First-principles data

| Compound | Space group | Theory | Remark | Total magnetic moment per atom [μB per atom] |
|---|---|---|---|---|
| Co₃Ni₃Cu | P2/m | r2SCAN | the magnetic order is undecided | 1.11 |